crystal; case; functional; remark; result
clean nickel (111) surface; reaction N2H4 → NHNH2* + H* (dissociative adsorption), lateral cell area of 0.83 nm²; r2SCAN+rVV10; -; "Bader charge of the reacting N atom at the transition state -0.70 e; Bader charge of the reacting H atom at the transition state 0.11 e"
H-covered AlN(000-1); reaction AlCH3(g) + H* → AlH(CH3)* (insertion in a surface bond) at a surface N atom, top layer 75% H-covered, surface cell of 1.00 nm²; r2SCAN+rVV10; charges from the smooth valence density; "Bader charge on the reacting N atom in the transition state -2.15 e; Bader charge on the reacting H atom in the transition state -0.28 e; Bader charge on the reacting Al atom in the transition state 1.64 e"
β-Si3N4(0001) terminated with 6.0 NH2 and 6.0 NH groups per nm²; "reaction N-SiH2(SiH3)* + NH3 → N-SiH2(NH2)* + SiH4 (co-reactant's ligand exchange; following N-H* + Si3H8 → N-SiH2(SiH3)* + SiH4; the grafted Si is bonded to one NH of the surface), lateral cell size 1.50 nm²"; r2SCAN+rVV10; charges from the smooth valence density; "Bader charge on the reacting N atom in the transition state -1.58 e; Bader charge on the reacting H atom in the transition state 0.49 e"